Calculated properties

With HSE06, we obtain for rhenium substituting for beryllium (ReBe) in α-BeO a nearest-neighbour distance dNN of Re (neighbour: O), charge +1 of 1.91 Å, an off-center displacement of Re (charge state +1) of 0.32 Å, a nearest-neighbour distance dNN of Re (neighbour: O), charge 0 of 1.97 Å, an off-center displacement of Re (charge state 0) of 0.39 Å, a nearest-neighbour distance dNN of Re (neighbour: O), charge -1 of 2.05 Å and an off-center displacement of Re (charge state -1) of 0.40 Å.
With DD-RSH-CAM, we obtain for rhenium substituting for aluminum (ReAl) in Y3Al5O12 garnet (at the 16a Wyckoff position with 6 O nearest neighbours, average distance 1.92 Å) a nearest-neighbour distance dNN of Re (neighbour: O), charge +4 of 1.84 Å, an off-center displacement of Re (charge state +4) of 0.00 Å, a nearest-neighbour distance dNN of Re (neighbour: O), charge +3 of 1.88 Å, an off-center displacement of Re (charge state +3) of 0.00 Å, a nearest-neighbour distance dNN of Re (neighbour: O), charge +2 of 1.91 Å and an off-center displacement of Re (charge state +2) of 0.00 Å.